With r2SCAN+U, we obtain for triclinic Sr₆MnIn(BO₃)₆ (P1̄) a K/μ of 1.93, a longitudinal sound velocity of 5.92 km s⁻¹, a transverse elastic wave velocity v_t of 3.28 km s⁻¹, an average acoustic velocity of 3.65 km s⁻¹, a Debye temperature (Θ_D) of 474 K and a theoretical minimum κ_L of 1.3 W/m-K.
Calculations on rhombohedral ordered Rb₀.₃₇₅K₀.₆₂₅Cl (R3̄m) with r2SCAN+rVV10 shifted to the HSE06 gap yield an absorption threshold for vertical transitions at α = 1 μm⁻¹ of 6.49 eV, a calculated optical absorption onset relative to E_g of 0.01 eV, an absorption threshold for vertical transitions at α = 10 μm⁻¹ of 7.24 eV, an α_direct at λ = 589 nm of 0.00 per μm and an ideal PCE at 0.5 μm absorber thickness (direct transitions only) of 0.0 %.
Calculations on tetragonal Rb₂CuHgF₆ (I4/mmm) with r2SCAN+U yield a volume per atom of 16.3 Å3/atom.
With r2SCAN, we obtain for orthorhombic barium borate (Pbcn) a d_NN(B–O) of 1.33 Å and a d_NN(Ba–O) of 2.69 Å.
Calculations on trigonal AgV₃O₈ (P3̄m1) with r2SCAN shifted to the HSE06 gap yield a refractive index extrapolated to infinite wavelength of 2.48, a high-frequency dielectric constant ε_∞ of 6.13, a refractive index at 589 nm of 3.03, an optical birefringence (λ → ∞) of 0.200, a birefringence Δn at 589 nm of 0.495 and an absorption threshold for vertical transitions at α = 1 μm⁻¹ of 2.08 eV.
With r2SCAN+rVV10, we obtain for triclinic C₉H₆N₂O₅ (P1̄) a mean Bader atomic volume of carbon of 7.7 Å3, a mean Bader atomic volume of hydrogen of 4.9 Å3, a mean Bader atomic volume of oxygen of 16.7 Å3 and a mean Bader atomic volume of nitrogen of 12.9 Å3.
Calculations on SrCo3Si2 (P6/mmm) with r2SCAN yield a N_4d(E_F) of Sr in states/(eV·Sr atom) of 0.22, a N_3d(E_F) of Co in states/(eV·Co atom) of 0.59 and a N_3p(E_F) of Si in states/(eV·Si atom) of 0.20.
Calculations on rhombohedral K₈CmO₆ (R3̄) with r2SCAN yield a total moment μ_tot of 6 μB per formula unit and a spontaneous magnetization of 0.25 T.